With r2SCAN, we obtain for Hf3 Mn1 Sn2 Zr3 [P-62m] a nearest neighbours (Hf–Mn) of 2.64 Å, a nearest neighbours (Hf–Sn) of 3.00 Å and a nearest neighbours (Zr–Sn) of 3.03 Å. Calculations on Cu2ZrTeSe2 [C2/m] with r2SCAN yield a mean electron mass of 0.51 electron masses.